First-principles data

ordered InSe0.5S0.5 (P3m1), 2D form, 1-layer slab by PBE+D3(BJ) (remark: doubtful) -> electron affinity χ 4.56 eV
SnPtS4 (P2/m), 2D form, 1-layer slab by optB86b-vdW -> electron affinity χ 5.02 eV
PbSnSTe (R3m), (11-20) face, 4.4 Å thick film by DFT (LDA) -> electron affinity χ 3.82 eV
Pt3SSe5 (Cm), sheet, 1 layer by rev-vdW-DF2 (remark: doubtful) -> electron affinity χ 4.61 eV
anti-CdCl2-type Cs2O, (11-20) face, 6.2 Å thick film by DFT-PBE -> electron affinity χ 1.57 eV; vs experiment: Cs2O (R-3m): electron affinity 0.6 eV
rutile TiO2 (P42/mnm), (100) face, 11.6 Å thick film by DFT-PBE -> electron affinity χ 5.54 eV; vs experiment: TiO2 (rutile, P42/mnm): electron affinity 4 eV (single crystal, derived from Au barrier height, assuming effective mass 9 m0, Au Schottky barrier)
CdZn3O4 (Cm), (010) surface, 6.6 Å film by DFT-PBEsol -> electron affinity χ 4.87 eV
ordered W0.5Mo0.5Te2 (Pmmn), 2D form, 1-layer slab by DFT-PBE -> electron affinity χ 3.57 eV